DFT results

| Formula | Symmetry | Theory | Formation energy [eV/atom] |
|---|---|---|---|
| Ga4PAs2Sb | R3m, #160 | PBEsol | -0.25 |
| Sn2Pd2Se5S | Cm, #8 | r2SCAN+rVV10 | -0.39 |